Simulation summary

formula	space group	system	functional	remark	result
KInSe	No. 63	-	WC	doubtful: it includes the strain energy of another functional's geometry	formation energy -0.79 eV/atom
VTe5	No. 63	2D form, 2 ML	rVV10	-	magnetic moment 0.16 μB/atom